First-principles data

r2SCAN predicts that PrZnGa3 (I4mm) has a ρ(300 K) for 8 nm × 8 nm wire (r2SCAN, SOC-corrected where applicable) of 43.9 micro-ohm cm, a τ_Drude (300 K, r2SCAN, SOC-corrected where applicable) of 12.8 fs, a resistivity due to phonon scattering at 77 K, calculated with Ziman's formula of 4.42 micro-ohm cm, a plasma frequency ωp (r²SCAN, with any spin-orbit correction) of 4.17 eV, a relative increase in electron-phonon resistivity with temperature at 300 K in r²SCAN (spin-orbit correction included, if any) of 0.348 % per K and a maximum-to-minimum directional resistivity ratio from r2SCAN with any spin-orbit coupling correction of 3.22. r2SCAN gives Y2Ni2In (Cmmm) a ρ(300 K) for 8 nm × 8 nm wire (r2SCAN, SOC-corrected where applicable) of 17.4 micro-ohm cm, a τ_Drude (300 K, r2SCAN, SOC-corrected where applicable) of 14.7 fs, a phonon-limited resistivity at 77 K from the Ziman formula (r2SCAN, including any spin-orbit correction) of 3.16 micro-ohm cm, a plasma frequency ωp (r²SCAN, with any spin-orbit correction) of 4.36 eV, a relative increase in electron-phonon resistivity with temperature at 300 K in r²SCAN (spin-orbit correction included, if any) of 0.353 % per K and a maximum-to-minimum directional resistivity ratio from r2SCAN with any spin-orbit coupling correction of 3.53. r2SCAN predicts that Pd2InSe3 (P-3m1) has a ρ(300 K) for 8 nm × 8 nm wire (r2SCAN, SOC-corrected where applicable) of 82.4 micro-ohm cm, a τ_Drude (300 K, r2SCAN, SOC-corrected where applicable) of 8.6 fs, a phonon-limited resistivity at 77 K from the Ziman formula (r2SCAN, including any spin-orbit correction) of 12.06 micro-ohm cm, a plasma frequency ωp (r²SCAN, with any spin-orbit correction) of 3.04 eV, a relative increase in electron-phonon resistivity with temperature at 300 K in r²SCAN (spin-orbit correction included, if any) of 0.349 % per K and a maximum-to-minimum directional resistivity ratio from r2SCAN with any spin-orbit coupling correction of 1.46. r2SCAN gives Y3GaN (Pm-3m) a ρ(300 K) for 8 nm × 8 nm wire (r2SCAN, SOC-corrected where applicable) of 54.8 micro-ohm cm, a τ_Drude (300 K, r2SCAN, SOC-corrected where applicable) of 17.2 fs, a phonon-limited resistivity at 77 K from the Ziman formula (r2SCAN, including any spin-orbit correction) of 3.85 micro-ohm cm, a plasma frequency ωp (r²SCAN, with any spin-orbit correction) of 3.25 eV, a phonon-limited (1/ρ)(dρ/dT) at T = 300 K of 0.383 % per K and a maximum-to-minimum directional resistivity ratio from r2SCAN with any spin-orbit coupling correction of 1.00. r2SCAN gives Pd5InAs (P4/mmm) a ρ(300 K) for 8 nm × 8 nm wire (r2SCAN, SOC-corrected where applicable) of 40.0 micro-ohm cm, a τ_Drude (300 K, r2SCAN, SOC-corrected where applicable) of 35.8 fs, a phonon-limited resistivity at 77 K from the Ziman formula (r2SCAN, including any spin-orbit correction) of 2.33 micro-ohm cm, a ħω_p (r²SCAN) of 3.27 eV, a relative increase in electron-phonon resistivity with temperature at 300 K in r²SCAN (spin-orbit correction included, if any) of 0.352 % per K and a maximum-to-minimum directional resistivity ratio from r2SCAN with any spin-orbit coupling correction of 1.55. r2SCAN gives Li4RhH4 (I4/m) a ρ(300 K) for 8 nm × 8 nm wire (r2SCAN, SOC-corrected where applicable) of 21.2 micro-ohm cm, a τ_Drude (300 K, r2SCAN, SOC-corrected where applicable) of 19.3 fs, a phonon-limited resistivity at 77 K from the Ziman formula (r2SCAN, including any spin-orbit correction) of 1.42 micro-ohm cm, a ħω_p (r²SCAN) of 4.02 eV, a relative increase in electron-phonon resistivity with temperature at 300 K in r²SCAN (spin-orbit correction included, if any) of 0.495 % per K and a maximum-to-minimum directional resistivity ratio from r2SCAN with any spin-orbit coupling correction of 2.26. r2SCAN predicts that Mo5As4 (I4/m) has a ρ(300 K) for 8 nm × 8 nm wire (r2SCAN, SOC-corrected where applicable) of 30.8 micro-ohm cm, a τ_Drude (300 K, r2SCAN, SOC-corrected where applicable) of 9.4 fs, a phonon-limited resistivity at 77 K from the Ziman formula (r2SCAN, including any spin-orbit correction) of 6.14 micro-ohm cm, a ħω_p (r²SCAN) of 3.36 eV, a relative increase in electron-phonon resistivity with temperature at 300 K in r²SCAN (spin-orbit correction included, if any) of 0.372 % per K and a maximum-to-minimum directional resistivity ratio from r2SCAN with any spin-orbit coupling correction of 3.39. r2SCAN gives Ti2NbSi2 (P4/mbm) a ρ(300 K) for 8 nm × 8 nm wire (r2SCAN, SOC-corrected where applicable) of 33.3 micro-ohm cm, a τ_Drude (300 K, r2SCAN, SOC-corrected where applicable) of 20.8 fs, a phonon-limited resistivity at 77 K from the Ziman formula (r2SCAN, including any spin-orbit correction) of 1.63 micro-ohm cm, a plasma frequency ωp (r²SCAN, with any spin-orbit correction) of 3.50 eV, a relative increase in electron-phonon resistivity with temperature at 300 K in r²SCAN (spin-orbit correction included, if any) of 0.412 % per K and a resistivity anisotropy ρ_max/ρ_min of 1.42. r2SCAN gives As3Se2 (R-3m) a ρ(300 K) for 8 nm × 8 nm wire (r2SCAN, SOC-corrected where applicable) of 81.0 micro-ohm cm, a τ_Drude (300 K, r2SCAN, SOC-corrected where applicable) of 7.5 fs, a phonon-limited resistivity at 77 K from the Ziman formula (r2SCAN, including any spin-orbit correction) of 13.77 micro-ohm cm, a plasma frequency ωp (r²SCAN, with any spin-orbit correction) of 3.09 eV, a relative increase in electron-phonon resistivity with temperature at 300 K in r²SCAN (spin-orbit correction included, if any) of 0.347 % per K and a resistivity anisotropy ρ_max/ρ_min of 1.96. r2SCAN predicts that Ti3NbN4 (Pm-3m) has a ρ(300 K) for 8 nm × 8 nm wire (r2SCAN, SOC-corrected where applicable) of 30.2 micro-ohm cm, a Drude relaxation time at 300 K of 2.71 fs, a phonon-limited resistivity at 77 K from the Ziman formula (r2SCAN, including any spin-orbit correction) of 3.21 micro-ohm cm, a ħω_p (r²SCAN) of 8.38 eV, a relative increase in electron-phonon resistivity with temperature at 300 K in r²SCAN (spin-orbit correction included, if any) of 0.391 % per K and a maximum-to-minimum directional resistivity ratio from r2SCAN with any spin-orbit coupling correction of 1.00. r2SCAN predicts that Pr2GeAs (Cmcm) has a ρ(300 K) for 8 nm × 8 nm wire (r2SCAN, SOC-corrected where applicable) of 75.0 micro-ohm cm, a τ_Drude (300 K, r2SCAN, SOC-corrected where applicable) of 11.4 fs, a phonon-limited resistivity at 77 K from the Ziman formula (r2SCAN, including any spin-orbit correction) of 13.09 micro-ohm cm, a plasma frequency ωp (r²SCAN, with any spin-orbit correction) of 2.50 eV, a relative increase in electron-phonon resistivity with temperature at 300 K in r²SCAN (spin-orbit correction included, if any) of 0.349 % per K and a resistivity anisotropy ρ_max/ρ_min of 1.77. r2SCAN gives FeB-type TiSi (Pnma) a ρ(300 K) for 8 nm × 8 nm wire (r2SCAN, SOC-corrected where applicable) of 55.3 micro-ohm cm, a τ_Drude (300 K, r2SCAN, SOC-corrected where applicable) of 38.8 fs, a resistivity due to phonon scattering at 77 K, calculated with Ziman's formula of 1.56 micro-ohm cm, a plasma frequency ωp (r²SCAN, with any spin-orbit correction) of 2.46 eV, a relative increase in electron-phonon resistivity with temperature at 300 K in r²SCAN (spin-orbit correction included, if any) of 0.421 % per K and a maximum-to-minimum directional resistivity ratio from r2SCAN with any spin-orbit coupling correction of 1.05. r2SCAN gives Y2InSi2 (P4/mbm) (spin-orbit: if heavy) a ρ(300 K) for 8 nm × 8 nm wire (r2SCAN, SOC-corrected where applicable) of 46.1 micro-ohm cm. r2SCAN gives Nb3B2 (P4/mbm) a ρ(300 K) for 8 nm × 8 nm wire (r2SCAN, SOC-corrected where applicable) of 18.8 micro-ohm cm, a Drude relaxation time at 300 K of 24.5 fs, a phonon-limited resistivity at 77 K from the Ziman formula (r2SCAN, including any spin-orbit correction) of 0.63 micro-ohm cm, a ħω_p (r²SCAN) of 4.72 eV, a relative increase in electron-phonon resistivity with temperature at 300 K in r²SCAN (spin-orbit correction included, if any) of 0.434 % per K and a maximum-to-minimum directional resistivity ratio from r2SCAN with any spin-orbit coupling correction of 1.70. r2SCAN predicts that Ti4CuGa3Ge2 (P2/m) (spin-orbit: if heavy) has a ρ(300 K) for 8 nm × 8 nm wire (r2SCAN, SOC-corrected where applicable) of 50.3 micro-ohm cm. r2SCAN gives In3Se4 (R-3m) a ρ(300 K) for 8 nm × 8 nm wire (r2SCAN, SOC-corrected where applicable) of 93.9 micro-ohm cm, a τ_Drude (300 K, r2SCAN, SOC-corrected where applicable) of 4.5 fs, a phonon-limited resistivity at 77 K from the Ziman formula (r2SCAN, including any spin-orbit correction) of 22.60 micro-ohm cm, a plasma frequency ωp (r²SCAN, with any spin-orbit correction) of 3.31 eV, a relative increase in electron-phonon resistivity with temperature at 300 K in r²SCAN (spin-orbit correction included, if any) of 0.340 % per K and a maximum-to-minimum directional resistivity ratio from r2SCAN with any spin-orbit coupling correction of 7.47. r2SCAN predicts that LaYPd4 (F-43m) (spin-orbit: if heavy) has a ρ(300 K) for 8 nm × 8 nm wire (r2SCAN, SOC-corrected where applicable) of 89.6 micro-ohm cm. r2SCAN predicts that Ti2Rh6H (Fm-3m) has a ρ(300 K) for 8 nm × 8 nm wire (r2SCAN, SOC-corrected where applicable) of 18.9 micro-ohm cm, a τ_Drude (300 K, r2SCAN, SOC-corrected where applicable) of 14.7 fs, a phonon-limited resistivity at 77 K from the Ziman formula (r2SCAN, including any spin-orbit correction) of 1.30 micro-ohm cm, a plasma frequency ωp (r²SCAN, with any spin-orbit correction) of 5.68 eV, a relative increase in electron-phonon resistivity with temperature at 300 K in r²SCAN (spin-orbit correction included, if any) of 0.379 % per K and a maximum-to-minimum directional resistivity ratio from r2SCAN with any spin-orbit coupling correction of 1.00. r2SCAN gives Ti2Si (I4/mcm) a ρ(300 K) for 8 nm × 8 nm wire (r2SCAN, SOC-corrected where applicable) of 26.5 micro-ohm cm, a Drude relaxation time at 300 K of 19.4 fs, a phonon-limited resistivity at 77 K from the Ziman formula (r2SCAN, including any spin-orbit correction) of 2.34 micro-ohm cm, a ħω_p (r²SCAN) of 3.14 eV, a relative increase in electron-phonon resistivity with temperature at 300 K in r²SCAN (spin-orbit correction included, if any) of 0.398 % per K and a maximum-to-minimum directional resistivity ratio from r2SCAN with any spin-orbit coupling correction of 2.00. r2SCAN predicts that Sc3AlB4 (Pmmm) has a ρ(300 K) for 8 nm × 8 nm wire (r2SCAN, SOC-corrected where applicable) of 20.3 micro-ohm cm, a τ_Drude (300 K, r2SCAN, SOC-corrected where applicable) of 19.8 fs, a phonon-limited resistivity at 77 K from the Ziman formula (r2SCAN, including any spin-orbit correction) of 0.70 micro-ohm cm, a plasma frequency ωp (r²SCAN, with any spin-orbit correction) of 3.94 eV, a relative increase in electron-phonon resistivity with temperature at 300 K in r²SCAN (spin-orbit correction included, if any) of 0.502 % per K and a maximum-to-minimum directional resistivity ratio from r2SCAN with any spin-orbit coupling correction of 2.01. r2SCAN gives Ti2Ge3Si (C2221) a ρ(300 K) for 8 nm × 8 nm wire (r2SCAN, SOC-corrected where applicable) of 27.3 micro-ohm cm, a τ_Drude (300 K, r2SCAN, SOC-corrected where applicable) of 14.1 fs, a phonon-limited resistivity at 77 K from the Ziman formula (r2SCAN, including any spin-orbit correction) of 1.54 micro-ohm cm, a plasma frequency ωp (r²SCAN, with any spin-orbit correction) of 4.99 eV, a relative increase in electron-phonon resistivity with temperature at 300 K in r²SCAN (spin-orbit correction included, if any) of 0.387 % per K and a maximum-to-minimum directional resistivity ratio from r2SCAN with any spin-orbit coupling correction of 1.19. r2SCAN gives Sc8N5 (R-3m) a ρ(300 K) for 8 nm × 8 nm wire (r2SCAN, SOC-corrected where applicable) of 36.6 micro-ohm cm, a τ_Drude (300 K, r2SCAN, SOC-corrected where applicable) of 15.0 fs, a phonon-limited resistivity at 77 K from the Ziman formula (r2SCAN, including any spin-orbit correction) of 1.99 micro-ohm cm, a plasma frequency ωp (r²SCAN, with any spin-orbit correction) of 3.06 eV, a phonon-limited (1/ρ)(dρ/dT) at T = 300 K of 0.451 % per K and a maximum-to-minimum directional resistivity ratio from r2SCAN with any spin-orbit coupling correction of 9.85. r2SCAN predicts that Sr2ZnAl7 (P4mm) (spin-orbit: if heavy) has a ρ(300 K) for 8 nm × 8 nm wire (r2SCAN, SOC-corrected where applicable) of 32.9 micro-ohm cm. r2SCAN gives LiTiPd6 (Fm-3m) (spin-orbit: if heavy) a ρ(300 K) for 8 nm × 8 nm wire (r2SCAN, SOC-corrected where applicable) of 34.0 micro-ohm cm.